DFT results

DFT-r2SCAN run on RuBe3 (space group I4/mmm, #139) finished: volume = 9 Å³ per atom
DFT-r2SCAN run on Zr3S4 (space group Cmmm, #65) finished: volume = 20 Å³ per atom